DFT results

La2InGaO6 in R-3
functional: r2SCAN meta-GGA
remark: without LO-TO splitting
ω_max(Γ): 680 1/cm

AgTaO3 in C2/m
functional: GGA-PBEsol
remark: without LO-TO splitting
ω_max(Γ): 913 1/cm

CuHg2BS4 in I-4
functional: r2SCAN meta-GGA
remark: without LO-TO splitting
ω_max(Γ): 600 1/cm

W2RhAl in I4/mmm
functional: GGA-PBEsol
remark: without LO-TO splitting
ω_max(Γ): 334 1/cm

Sc2InAl3N6 in P-3m1
functional: PET-OMAD-S+D3(BJ) (machine-learned potential)
remark: without LO-TO splitting
ω_max(Γ): 744 1/cm

Sr4ZnCdP2As2 in Pm
functional: GGA-PBEsol
remark: without LO-TO splitting
ω_max(Γ): 345 1/cm

Fr2KLuI6 in Fm-3m
functional: GGA-PBEsol
remark: without LO-TO splitting
ω_max(Γ): 148 1/cm

KSnH in Ama2
functional: BLYP
remark: without LO-TO splitting
ω_max(Γ): 1362 1/cm

Na2HgF5 in P4/mmm
functional: PET-MAD-S 1.6 (machine-learned potential)
remark: without LO-TO splitting
ω_max(Γ): 600 1/cm

ordered Mg1.75Zn0.25Ge in P-43m
functional: DFT-LDA
remark: without LO-TO splitting
ω_max(Γ): 341 1/cm

ZrRu2Si in Fm-3m, at p = 3 GPa
functional: r2SCAN meta-GGA
remark: without LO-TO splitting
ω_max(Γ): 268 1/cm

Hf2SiN in Immm
functional: r2SCAN meta-GGA
remark: without LO-TO splitting
ω_max(Γ): 674 1/cm

Ag3In2GaTe6 in C2
functional: r2SCAN meta-GGA
remark: without LO-TO splitting
ω_max(Γ): 202 1/cm

FeAs2 in Pnnm, at 2 GPa
functional: r2SCAN meta-GGA
remark: without LO-TO splitting
ω_max(Γ): 346 1/cm

InGa3Te2Se2 in R3m, +1% biaxial strain in the (0001) plane
functional: r²SCAN+D3(BJ)
remark: without LO-TO splitting
ω_max(Γ): 286 1/cm

Rb2GeF4Br2 in I4/mmm, biaxially strained by +1.5% in the (100) plane
functional: r2SCAN meta-GGA
remark: without LO-TO splitting
ω_max(Γ): 582 1/cm

Pb2Sn2HgTe5 in Cm
functional: r2SCAN meta-GGA
remark: without LO-TO splitting
ω_max(Γ): 171 1/cm

B3As2Sb in Imm2, biaxially strained by -1.2% in the (010) plane
functional: r2SCAN meta-GGA
remark: without LO-TO splitting
ω_max(Γ): 703 1/cm

CdZnIn4O8 in R3m
functional: GGA-PBEsol
remark: without LO-TO splitting
ω_max(Γ): 612 1/cm

Sr3Bi2O4Te2 in R-3m
functional: HSE06+D3(BJ)
remark: without LO-TO splitting
ω_max(Γ): 427 1/cm

ZnSiN2 in R3m, at p = 9 GPa
functional: GGA-PBEsol
remark: without LO-TO splitting
ω_max(Γ): 1038 1/cm

CaHgCl2 in R-3m
functional: r2SCAN meta-GGA
remark: without LO-TO splitting
ω_max(Γ): 267 1/cm

Ag4Zn2Si2Se3S5 in P1, +4.5% uniaxial strain along [100], other dimensions held
functional: r2SCAN meta-GGA
remark: without LO-TO splitting
ω_max(Γ): 486 1/cm

CuGaSe2 in P42/m
functional: GGA-PBEsol
remark: without LO-TO splitting
ω_max(Γ): 315 1/cm
experiment: CuGaSe2 (chalcopyrite, I-42d): highest zone-centre phonon = 273 cm⁻¹ (single crystal, E mode, Raman)